First-principles data

- ordered PbZr0.5Ti0.5O3 in R3m: SevenNet-0 (machine-learned potential) energy relative to the I4mm structure 2.08 meV/atom
- manganese metal (Mn) in Im-3m, 6 GPa: SCAN (remark: doubtful) magnetic moment 0.9 μB/atom
- NbTa2CN2 in P-6m2: optB88-vdW density of states within about 0.2 eV of the Fermi level 0.392 states/eV per atom
- MgI2, sheet, -0.8% uniaxial strain in its plane, at right angles to a shortest lattice vector: vdW-DF-cx ionization potential 6.2 eV
- CdZn2S3 in P3m1, +2.4% biaxial strain in the (0001) plane: DFT (LDA) energy relative to the unstrained cell 9.622 meV/atom, mean in-plane stress, positive in tension 3.154 GPa
- AlW2Nb in Fm-3m: AM05 density of states within about 0.2 eV of the Fermi level 0.864 states/eV per atom, mean Fermi velocity 4.643 10⁵ m/s
- ordered YGa0.5Al1.5N3 in P3m1: PET-OMAD-S+D3(BJ) (machine-learned potential) formation energy -1.3 eV/atom
- SnRuSr2O6 in C2/m, +3% strain along [001], no Poisson relaxation: DFT-PBE mean distance to the nearest neighbour 2.144 Å, shortest distance from Sn to its first shell of neighbours 2.091 Å, longest distance from Sn to its first shell of neighbours 2.132 Å